Calculated properties

MgPdAl [Pnma] by DFT-r2SCAN -> mass density 5.23 g/cc, decomposition energy ΔE_d (compound minus competing phases) 24 meV per atom, atomisation energy per atom 3.78 eV/atom, density of states at the Fermi level 0.33 per eV per atom
monoclinic PbGeS3 [Cc, monoclinic] by DFT-r2SCAN -> mass density 4.50 g/cc, decomposition energy ΔE_d (compound minus competing phases) 42 meV per atom, atomisation energy per atom 3.61 eV/atom [expt.: PbGeS3 (monoclinic, P21/c): density = 5.05 g/cm³]
orthorhombic AgCa2LaS4 [Cmmm, orthorhombic] by DFT-r2SCAN -> mass density 4.00 g/cc, decomposition energy ΔE_d (compound minus competing phases) 73 meV per atom, atomisation energy per atom 4.83 eV/atom
monoclinic K2NaVO4 [P21/m, monoclinic] by DFT-r2SCAN -> mass density 2.78 g/cc, decomposition energy ΔE_d (compound minus competing phases) -12 meV per atom, atomisation energy per atom 4.73 eV/atom
MnH3AsO6 [P63] by r2SCAN+rVV10 -> mass density 3.95 g/cc, decomposition energy ΔE_d (compound minus competing phases) 23 meV per atom, atomisation energy per atom 4.18 eV/atom
cubic LaNiGe [P213, cubic] by r2SCAN+rVV10 -> mass density 7.19 g/cc, decomposition energy ΔE_d (compound minus competing phases) 37 meV per atom, atomisation energy per atom 5.13 eV/atom, density of states at the Fermi level 0.72 per eV per atom
tetragonal LaB2C2 [P4/mbm, tetragonal] by DFT-r2SCAN -> mass density 5.27 g/cc, decomposition energy ΔE_d (compound minus competing phases) -94 meV per atom, atomisation energy per atom 6.83 eV/atom, density of states at the Fermi level 0.18 per eV per atom
KHg2Sn2 [I4/mmm] by DFT-PBE -> mass density 7.13 g/cc, decomposition energy ΔE_d (compound minus competing phases) 47 meV per atom, atomisation energy per atom 1.66 eV/atom, density of states at the Fermi level 0.40 per eV per atom